At the GGA-PBEsol level, In2GaP2As in C2, no. 5 shows an effective mass of electrons of 0.04 m_0.
According to GGA-PBEsol, the lead cadmium zinc selenide PbCd2ZnSe4 in Pm, no. 6 (+2.4% equibiaxial strain in (001)) has a theoretical Eg (direct) of 1.160 eV.
According to MACE-MPA-0 (machine-learned potential), the mercury zinc telluride HgZn4Te5 in R3m, no. 160 (remark: without LO-TO splitting) has a top zone-centre optical mode of 178 cm^-1.
At the PBE0 level, Ga2Al2P3N in P3m1, no. 156 shows a theoretical Eg (direct) of 0.855 eV.